Computed values

Calculations on BaHg₂Tl₂ (P4/nmm, tetragonal) (wavelength: 532, thickness: 10) with PBEsol, from the optical spectrum yield a plasma frequency of the conduction electrons of 4.68 eV. Calculations on xenotime-type scandium phosphate with r2SCAN, quasi-harmonic to first order yield a mean linear thermal expansion coefficient at 300 K from r2SCAN of 5.7 ppm/°C, a r2SCAN average linear TEC in the range 300–1000 K of 7.1 ppm/°C, a mode-averaged Grüneisen parameter at 300 K calculated with the r²SCAN functional of 1.07 and a (∂P/∂T)_V at 300 K (r2SCAN) of 2.72 MPa/K. When it is measured, the linear thermal expansion coefficient is 5.5 10⁻⁶/K (zircon, 293 to 1473 K, average over axes, high-temperature XRD). With r2SCAN+rVV10, we obtain for Ti3AlN (Pm-3m) an atomic volume of 13.8 Å³ per atom. Calculations on TaO₂(ClO₂) (P2₁, monoclinic) with r2SCAN+rVV10 yield an atomic volume of 14.3 Å³ per atom. With hybrid DFT (HSE06), we obtain for Cs₂NaCoCl₆ (Fm3̄m, cubic) a calculated minimum direct energy gap of 3.03 eV. Calculations on TlCuHfSe₃ (Cmcm, orthorhombic) with a calculation of effective masses (r2SCAN on HSE06's structure, without spin-orbit coupling) yield a direction-averaged hole mass of 0.55 m₀, an electron density-of-states effective mass of 1.25 m₀, a lightest principal electron mass of 0.24 m₀, a maximum directional electron effective mass of 4.51 m₀, a vertical energy gap from the conduction band edge to the next band up of 0.13 eV and a DOS effective mass m_d* for holes of 1.31 m₀. Calculations on CaY2Ag2S5 (Cm) with DFT (PBEsol) yield a net spin moment of 0.00 μ_B/atom. Calculations on the (211) surface of ZnTe (zinc telluride) (F4̄3m, cubic) with DFT (r2SCAN) yield a surface energy σ of 0.48 J/m². As measured, ZnTe (F-43m) has a surface energy of 0.56 J/m² ((110) face, fracture energy, fracture experiments). With DFT (r2SCAN), we obtain for Li2HgI4 (Pm) a ρ of 4.59 g/cm^3, an E_compound − E_competing phases of 30 meV/atom and a cohesive energy per atom of 2.15 eV atom⁻¹. With anisotropic Eliashberg theory in PBEsol, we obtain for Ag₃Sn (Pm3̄m, cubic) a critical temperature within the anisotropic Migdal–Eliashberg formalism of 0.1 K. In the lab, Ag3Sn (Pmmn) shows a superconducting temperature of 1.36 K. With Boltzmann equation in r2SCAN+D4, we obtain for NbSeCl (P3̄m1, trigonal) (temperature: 300) a r2SCAN BTE lattice thermal conductivity at 300 K, averaged over x, y and z of 27.40 W/(m K). With r2SCAN+rVV10, we obtain for RbEuCl3 (Pm-3m) a calculated energy band gap of 0.56 eV. Calculations on AuAlS₂ (R3̄m, rhombohedral) with hybrid DFT (HSE06) yield a calculated minimum direct energy gap of 3.01 eV. With r2SCAN+rVV10, we obtain for Rb3TlCl4 (Im-3m) an E_form of -2.01 eV atom⁻¹. Calculations on NaGaBr₃ (R3̄, rhombohedral) with DFT (r2SCAN) yield a ρ of 3.57 g/cm^3 and a cohesive energy per atom of 2.84 eV atom⁻¹. With r2SCAN+rVV10, we obtain for KBeBO₃ (Cc, monoclinic) an E_form of -2.58 eV atom⁻¹. With DFT (r2SCAN), we obtain for Cs₂ZrO₃ (cesium zirconate) (Cmcm, orthorhombic) (remark: without LO-TO splitting) a highest-frequency Γ mode without LO–TO splitting of 703 1/cm. Calculations on CaZn₂N₂ (P3̄m1, trigonal) with DFT (r2SCAN) yield an atomic volume of 12.2 Å³ per atom. With DFT (r2SCAN), we obtain for rock-salt RbF (Fm-3m) a net spin moment of 0.00 μ_B/atom. With DFT (r2SCAN), we obtain for Li₃Rh₂H₆ (I4/mmm, tetragonal) a ρ of 4.26 g/cm^3, an E_compound − E_competing phases of 55 meV/atom, a cohesive energy per atom of 3.07 eV atom⁻¹ and a DOS at the Fermi level of 0.22 per eV per atom. Calculations on CsRb₂I₆Br (Cm, monoclinic) with r2SCAN+rVV10 (remark: without LO-TO splitting) yield a highest-frequency Γ mode without LO–TO splitting of 151 1/cm. With r2SCAN+rVV10, we obtain for LuYBr₃Cl₃ (R3, rhombohedral) a net spin moment of 0.00 μ_B/atom. Calculations on LiAgBr₂ (P4̄m2, tetragonal) with DFT (r2SCAN) yield an electronic dielectric permittivity ε_el (r2SCAN meta-GGA) of 3.29. With r2SCAN+rVV10, we obtain for K₂AuScI₆ (P4/mmm, tetragonal) a net spin moment of 0.00 μ_B/atom.